Calculated properties

Within DD-r2SCAN, a Cu substitutional on Sn in rutile SnO$_{2}$ (net magnetization 2 μB (q = -1), 1 μB (q = -2)) (remark: such barriers missed their lab check, and real ones can be far lower) is found to have a classical electron trapping barrier from configuration-coordinate potential energy curves, defect charge -1 before capture of 0.00 eV, an electron capture barrier from Marcus theory (initial charge state -1) of 0.01 eV, a classical thermal barrier for hole capture from the 1D configuration-coordinate model, starting charge state -2 of 1.37 eV and a hole capture barrier from Marcus theory (initial charge state -2) of 1.08 eV.
A C substitutional on O in baddeleyite (ZrO$_{2}$) (O sublattice position coordinated by 4 Zr atoms, mean separation 2.21 Å, total spin magnetization 0 μB (charge state 0), 1 μB (charge state -1), metastable state of the 0 defect) was studied in r²SCAN (remark: one charge is never the lowest (negative U); a lower electronic state was found; one vibration describes it poorly; the host also self-traps holes; such barriers missed their lab check, and real ones can be far lower), where its classical thermal barrier for hole capture from the 1D configuration-coordinate model, starting charge state -1 equals 0.04 eV.
The complex formed by a Ta substitutional on Hf and a Ba substitutional on Hf in monoclinic HfO$_{2}$ (N↑ − N↓ equivalent to 1 μB at q = 0 and 0 μB at q = -1, higher-lying local minimum at q = -1) was studied in r²SCAN (remark: one charge is never the lowest (negative U); the host also self-traps holes; from an extrapolated curve; such barriers missed their lab check, and real ones can be far lower), where its classical thermal barrier for hole capture from the 1D configuration-coordinate model, starting charge state -1 equals 0.01 eV and its hole capture barrier from Marcus theory (initial charge state -1) equals 0.04 eV.
Zn on Al's site next to interstitial H in wurtzite AlN in P63mc (net spin 1 μB at charge -1 and 0 μB at charge -2) was studied in HISS (remark: one charge is never the lowest (negative U); the pair isn't bound at some charges; from an extrapolated curve; such barriers missed their lab check, and real ones can be far lower), where its classical thermal barrier for hole capture from the 1D configuration-coordinate model, starting charge state -2 equals 1.11 eV.
Within DD-r2SCAN, Mo on Al's site in alpha-Al2O3 in R-3c (net spin 1 μB at charge +2 and 2 μB at charge +1) (remark: from an extrapolated curve; such barriers missed their lab check, and real ones can be far lower) is found to have a classical thermal barrier for hole capture from the 1D configuration-coordinate model, starting charge state +1 of 0.66 eV.
Within HISS, a Sn substitutional on Y in cubic Y$_{2}$O$_{3}$ (at the Y site with 6 O neighbors (average distance 2.28 Å), spin moment 0 μB in the +1 charge state and 1 μB in the 0 charge state) (remark: one charge is never the lowest (negative U); from an extrapolated curve; such barriers missed their lab check, and real ones can be far lower) is found to have a classical electron trapping barrier from configuration-coordinate potential energy curves, defect charge +1 before capture of 0.00 eV and an electron capture barrier from Marcus theory (initial charge state +1) of 0.02 eV.
Ga on Mg's site in MgO in Fm-3m (net spin 1 μB at charge 0 and 0 μB at charge -1) was studied in DD-r2SCAN (remark: one charge is never the lowest (negative U); from an extrapolated curve; such barriers missed their lab check, and real ones can be far lower), where its classical electron trapping barrier from configuration-coordinate potential energy curves, defect charge 0 before capture equals 0.02 eV.
The complex formed by interstitial O and the H interstitial in monoclinic Ga$_{2}$O$_{3}$ (N↑ − N↓ equivalent to 1 μB at q = 0 and 0 μB at q = -1, higher-lying local minimum at q = -1) was studied in HSE (remark: one charge is never the lowest (negative U); the host also self-traps holes; from an extrapolated curve; such barriers missed their lab check, and real ones can be far lower), where its classical thermal barrier for hole capture from the 1D configuration-coordinate model, starting charge state -1 equals 0.17 eV.